Calculated properties

| Crystal | Symmetry | Case | Functional | Remark | Highest optical phonon frequency at Γ [cm^-1] |
|---|---|---|---|---|---|
| HgCa$_2$O$_3$ | R$\bar{3}$m | - | DFT (r2SCAN) | without LO-TO splitting | 683 |
| NiPdIn$_2$ | P4/mmm | strained +4.5% in shear between [001] and [100] | DFT (r2SCAN) | without LO-TO splitting | 200 |
| LuLa$_3$O$_6$ | P3m1 | uniaxial strain ∥ [0001]: +3.6% | DFT (PBEsol) | without LO-TO splitting | 528 |
| PbSnSr$_3$Li$_4$N$_6$ | Cm | - | MACE-MPA-0 (machine-learned potential) | without LO-TO splitting | 632 |